Calculated properties

compound  space group  system  theory  remark  result
TiTaGe  Pmmn, orthorhombic  -  WC  -  density of electronic states g(E) within roughly 0.2 eV on either side of the Fermi level 0.673 states/eV per atom
ScCu4In  F-43m, cubic  under uniaxial strain of +0.8% in the [001] direction  WC  -  density of electronic states g(E) within roughly 0.2 eV on either side of the Fermi level 0.115 states/eV per atom
Y2ZrP3  I4/mmm, tetragonal  (001) biaxial strain, ε = -0.5%  rev-vdW-DF2  -  density of electronic states g(E) within roughly 0.2 eV on either side of the Fermi level 0.264 states/eV per atom; ΔE vs. the undeformed cell 0.976 meV per atom; average in-plane stress (tensile positive) -1.445 GPa
ScZn2Sb  I4/mmm  -  rev-vdW-DF2  -  density of electronic states g(E) within roughly 0.2 eV on either side of the Fermi level 0.585 states/eV per atom; mean Fermi velocity ⟨vF⟩ 5.700 10⁵ m/s
IrIn2  Fm-3m, cubic  -  N12-SX  -  density of electronic states g(E) within roughly 0.2 eV on either side of the Fermi level 0.410 states/eV per atom; mean Fermi velocity ⟨vF⟩ 10.15 10⁵ m/s
Ni2CuZn  C2/m, monoclinic  -  LDA (VWN)  -  density of electronic states g(E) within roughly 0.2 eV on either side of the Fermi level 0.721 states/eV per atom; mean Fermi velocity ⟨vF⟩ 4.011 10⁵ m/s; maximum spin magnetic moment on a single atom 0.000 μ_B
In5NAs4  Imm2, orthorhombic  -  DFT-HSE06  -  density of electronic states g(E) within roughly 0.2 eV on either side of the Fermi level 0.016 states/eV per atom
D022 TaPt3  I4/mmm, tetragonal  -  DFT (LDA)  -  density of electronic states g(E) within roughly 0.2 eV on either side of the Fermi level 0.401 states/eV per atom; mean Fermi velocity ⟨vF⟩ 5.258 10⁵ m/s
HfTaTi2N4  Pmmm, orthorhombic  -  DFT-r2SCAN  -  density of electronic states g(E) within roughly 0.2 eV on either side of the Fermi level 0.398 states/eV per atom
L12 TaCo3  Pm-3m  +0.75% biaxial strain in the (001) plane  rev-vdW-DF2  -  density of electronic states g(E) within roughly 0.2 eV on either side of the Fermi level 0.936 states/eV per atom; mean Fermi velocity ⟨vF⟩ 2.570 10⁵ m/s; ΔE vs. the undeformed cell 1.678 meV per atom; average in-plane stress (tensile positive) 2.912 GPa
SiGe4C  P3m1, trigonal  under 6 GPa pressure  HISS  -  density of electronic states g(E) within roughly 0.2 eV on either side of the Fermi level 0.030 states/eV per atom
TiNbC2  Pmm2, orthorhombic  constrained to the WNbC2 lattice  DFT-HSE06  -  density of electronic states g(E) within roughly 0.2 eV on either side of the Fermi level 0.569 states/eV per atom; mean Fermi velocity ⟨vF⟩ 3.347 10⁵ m/s
PbGe  Cm, monoclinic  under 3 GPa pressure  mTASK  -  density of electronic states g(E) within roughly 0.2 eV on either side of the Fermi level 0.145 states/eV per atom
SrCaPt3Zn  R3m  +1.5% uniaxial strain along [1-100]  DFT-HSE06  -  density of electronic states g(E) within roughly 0.2 eV on either side of the Fermi level 0.244 states/eV per atom; ΔE vs. the undeformed cell 2.159 meV per atom; uniaxial stress σ (positive in tension) 2.300 GPa
Ti3Nb3Si4  Amm2, orthorhombic  -  SCAN  -  density of electronic states g(E) within roughly 0.2 eV on either side of the Fermi level 0.363 states/eV per atom
SrAgO2  P4/mmm  +0.8% uniaxial strain along [001]  DFT (LDA)  -  density of electronic states g(E) within roughly 0.2 eV on either side of the Fermi level 0.162 states/eV per atom; mean Fermi velocity ⟨vF⟩ 7.964 10⁵ m/s; ΔE vs. the undeformed cell 0.436 meV per atom; uniaxial stress σ (positive in tension) 1.215 GPa
SrCuGa2Sn  Imm2, orthorhombic  constrained to the SrAuGa2Sn lattice  DFT-HSE06  -  density of electronic states g(E) within roughly 0.2 eV on either side of the Fermi level 0.321 states/eV per atom
MgLaPd2Ge2  P-3m1, trigonal  -  TM  -  density of electronic states g(E) within roughly 0.2 eV on either side of the Fermi level 0.545 states/eV per atom
MoRuNiAl  F-43m, cubic  -  r2SCAN+rVV10  -  density of electronic states g(E) within roughly 0.2 eV on either side of the Fermi level 0.962 states/eV per atom; mean Fermi velocity ⟨vF⟩ 2.256 10⁵ m/s; electron spin polarization in an energy window around EF -61.47 %; maximum spin magnetic moment on a single atom 0.641 μ_B
HfMoS4  Pm, monoclinic  -  r2SCAN+D3(BJ)  -  density of electronic states g(E) within roughly 0.2 eV on either side of the Fermi level 0.529 states/eV per atom
MnFe2Al  Fm-3m, cubic  -  DFT-r2SCAN  not the ground state  density of electronic states g(E) within roughly 0.2 eV on either side of the Fermi level 0.909 states/eV per atom; mean Fermi velocity ⟨vF⟩ 2.662 10⁵ m/s; electron spin polarization in an energy window around EF -46.21 %; maximum spin magnetic moment on a single atom 2.720 μ_B
Ag3AuAl4  P4/mmm  -  DFT-r2SCAN  -  density of electronic states g(E) within roughly 0.2 eV on either side of the Fermi level 0.242 states/eV per atom
GeTe2  P-3m1, trigonal  constrained to the PtTe2 lattice  DFT-r2SCAN  -  density of electronic states g(E) within roughly 0.2 eV on either side of the Fermi level 0.491 states/eV per atom; mean Fermi velocity ⟨vF⟩ 11.21 10⁵ m/s
TaPt  P4/mmm, tetragonal  -  DFT-r2SCAN  -  density of electronic states g(E) within roughly 0.2 eV on either side of the Fermi level 0.510 states/eV per atom; mean Fermi velocity ⟨vF⟩ 6.648 10⁵ m/s; direction-averaged ωp 6.574 eV; in-plane Drude plasma frequency 6.739 eV; c-axis Drude plasma frequency 6.232 eV; ρ0λ averaged over transport directions 8.824 10⁻¹⁶ Ω m²
ZnSe  P6_3/mmc, hexagonal  -  r2SCAN+D3(BJ)  -  density of electronic states g(E) within roughly 0.2 eV on either side of the Fermi level 0.077 states/eV per atom
CsReCl6  R-3  -  r2SCAN+SOC  -  density of electronic states g(E) within roughly 0.2 eV on either side of the Fermi level 0.421 states/eV per atom; maximum spin magnetic moment on a single atom 1.587 μ_B; max. abs. orbital moment on a single atom 0.345 μ_B
MnCo2Pd  P4mm, tetragonal  under 3 GPa pressure  r2SCAN+rVV10  -  density of electronic states g(E) within roughly 0.2 eV on either side of the Fermi level 0.619 states/eV per atom; mean Fermi velocity ⟨vF⟩ 3.377 10⁵ m/s; electron spin polarization in an energy window around EF -55.72 %; maximum spin magnetic moment on a single atom 3.775 μ_B
Ir2CuZn5  I4/mmm, tetragonal  -  DFT-HSE06  doubtful: the average over energy may be far from the value at the Fermi level itself, and can even change the other way  density of electronic states g(E) within roughly 0.2 eV on either side of the Fermi level 0.308 states/eV per atom
Ti2FeH2  I4/mmm, tetragonal  -  DFT-HSE06  -  density of electronic states g(E) within roughly 0.2 eV on either side of the Fermi level 0.149 states/eV per atom; arithmetic mean of the Voigt and Reuss shear moduli 110.9 GPa; isotropic Young's modulus in the Voigt–Reuss–Hill (VRH) scheme 277.6 GPa; elastic tensor component C11 386.8 GPa; elastic tensor component C12 62.40 GPa; elastic tensor component C13 114.6 GPa
Zn7P  Fm-3m, cubic  constrained to the Cu7P lattice  DFT-HSE06  -  density of electronic states g(E) within roughly 0.2 eV on either side of the Fermi level 0.237 states/eV per atom
Ca3AuAl3Ge2  P-62m, hexagonal  -  DFT-HSE06  -  density of electronic states g(E) within roughly 0.2 eV on either side of the Fermi level 0.114 states/eV per atom
Gd2B  R-3m, rhombohedral  -  DFT-HSE06  -  density of electronic states g(E) within roughly 0.2 eV on either side of the Fermi level 0.468 states/eV per atom; electron spin polarization in an energy window around EF -13.81 %; arithmetic mean of the Voigt and Reuss shear moduli 19.12 GPa; isotropic Young's modulus in the Voigt–Reuss–Hill (VRH) scheme 50.04 GPa; elastic tensor component C11 73.33 GPa; elastic tensor component C12 48.19 GPa